DFT results

crystal	symmetry	system	method	remark	result
Mg on Ga's site near the interface of Al2O3 on GaN(0001)	-	3.5 Å into the GaN from interface 1, the Ga face, (0001), of GaN against Al2O3	DFT-HSE06	one site in one model; a metastable level; involves a charge at which the stack's own anions bond to each other; this method missed its lab check	transition level above valence band of GaN (+1/0) 0.58 eV
diamond (C)	-	point defect Arᵢ, neutral charge state	DFT-HSE06	from a small supercell, whose images affect the defect strongly	on-site force constant of Ar (softest direction) 20.5 eV/Å²; on-site force constant of Ar (intermediate direction) 61.5 eV/Å²; on-site force constant of Ar (stiffest direction) 86.4 eV/Å²
GaAs (110) surface, otherwise clean	-	reaction In(CH3)2* → InCH3* + CH3* (decomposition of an adsorbed fragment; the group's CH3 moves to a surface Ga atom that is three or more bonds from its site, and its In atom bonds to a surface As atom that is two bonds from its site) at two bonded surface atoms (Ga-CH3 and As-In(CH3)2), surface supercell of 1.35 nm²	ωB97M-V//r²SCAN+rVV10	not checked against measurements; the surface rearranged as it relaxed	reaction energy (to the product, at the best site found) 0.13 eV
wurtzite ZnO	P6₃mc	point defect Sb_Zn, N↑ − N↓ equivalent to 0 μB at q = +3 and 1 μB at q = +2, higher-lying local minimum at q = +3	DFT-r2SCAN	one charge is never the lowest (negative U)	mass-weighted displacement ΔQ between the charge states (+3/+2) 1.58 amu^½ Å; largest displacement of an atom between the charge states (+3/+2) 0.12 Å
amorphous multicomponent oxide with In, Ga and Zn cations in a mole ratio of 2:3:1	-	In atom (bonded to 5 O; 3.46 Å from the defect) at an O vacancy holding one H (charge +1; as H on metal; the missing O was bonded to 1 In, 2 Ga and 1 Zn; nearest metals Ga at 1.8 Å, Zn at 2.2 Å, In at 2.4 Å, Ga at 3.1 Å and Zn at 3.5 Å)	DFT-r2SCAN	such values missed their lab check, which had only other elements; a learned potential made the glass; includes a lasting rearrangement of the glass; the sign means little, as η is near 1	quadrupole coupling C_Q of ¹¹⁵In -121 MHz; field-gradient asymmetry η 0.98
β-Si3N4(0001) with 6.0 NH2 and 6.0 NH per nm²	-	etch step (*N)2(*NH)SiF + HF(g) + NH3(g) → (*N)(*NH)SiF2 + *NH + NH3(g) (HF breaking the Si-N back bond (to *N), with NH3 as the proton's relay), 1.50 nm² cell	transition-state theory on ωB97M-V//r²SCAN+rVV10	r2SCAN+rVV10 missed its lab check on barriers; a higher saddle may lie on the way; the saddle covers only a later part of the step	log10 of the rate constant of crossing the barrier in s⁻¹ (from the adsorbed state, 25 °C) -7.6; log10 of the rate constant of crossing the barrier in s⁻¹ (from the adsorbed state, 250 °C) 1.0; log10 of the rate constant of crossing the barrier in s⁻¹ (from the adsorbed state, 600 °C) 5.7
protonolysis reaction SiHClI₂(g) + HI(g) → SiHI₃(g) + HCl(g)	-	-	r²SCAN-D4//ωB97X-D3(BJ)	-	reaction enthalpy at 298 K 14.9 kJ/mol
*N₂H₄ → *NH₂NH + *H on CH₂CHCH₂*-precovered Rh(211), 2.8 CH₂CHCH₂* nm⁻²	-	A = 1.07 nm²	optB88-vdW//rev-vdW-DF2	the same calculation in rev-vdW-DF2 missed its lab check on clean surfaces' barriers; the layer rearranges into a higher form than its reference, and a lower one may exist	reverse activation barrier from the separately adsorbed products 0.91 eV